An In atom (bonded to 5 O; 3.45 Å from the defect) at an O vacancy (charge +2; the missing O was bonded to 1 In and 3 Zn; nearest metals Zn at 2.2 Å, In at 2.3 Å, Zn at 2.3 Å, Zn at 2.5 Å and Zn at 3.3 Å) in amorphous ternary oxide containing indium and zinc in a mole ratio of 1 to 5 was studied in LAK on r²SCAN geometries (remark: such values missed their lab check, which had only other elements; a learned potential made the glass), where its C_Q(¹¹⁵In) equals 181 MHz.
a single O atom on free-standing graphene with a 5-7-7-5 (Stone-Wales) defect was studied in HSE06-D3(BJ) on r²SCAN+rVV10 geometries (remark: r2SCAN+rVV10 missed the one such barrier measured; bonds of the sheet break open; only between two bound sites, not for getting free; partly strain, at r2SCAN+rVV10's lattice constant), where its ΔE‡ for passage through the sheet (from the landing site) equals 2.24 eV.